* intermediate in the aqueous cleavage of the Nb-O bond of NbO(OH)2-ONbO(OH)2 (a cluster model of Nb2O5) by HF with H3O⁺, 3 further explicit waters, etchant at 1 mol/L, its parts already together, a path on which the metal first binds the new group; at this point: with the bond whole and a new group other than water on the metal: B3LYP-D4/C-PCM Nb-O distance (bond to the leaving group) 2.073 Å, Nb-F distance (new bond) 1.933 Å, angle between the new bond and the bond to the leaving group 155 degrees
* the third transition state in the aqueous cleavage of the Nb-O bond of NbO(OH)2-ONbO(OH)2 (a cluster model of Nb2O5) by H2O2 (keeping its O-O bond), 3 further explicit waters, etchant at 1 mol/L, a path on which the metal first binds the new group; at this point: Nb-O forms and H transfer: B3LYP-D4/C-PCM Nb-O distance (bond to the leaving group) 2.453 Å, magnitude of the imaginary frequency 534 cm-1